Simulation summary

Q: What does r2SCAN meta-GGA give for a Si dangling bond (backed by three O) with added SH near the interface of SiO2 on Si(110) (4.3 Å into the amorphous SiO2 from interface 2) (remark: one site in one model; this method missed its lab check)?
A: The bond length S-H (q = 0) is 1.346 Å, the harmonic S-H stretch wavenumber, charge state 0 is 2665 cm⁻¹, the anharmonic S-H stretch wavenumber, charge state 0 is 2572 cm⁻¹, the harmonic S-D bond-stretching wavenumber, charge state q = 0 is 1914 cm⁻¹ and the ν_anh(S-D), charge 0 is 1865 cm⁻¹.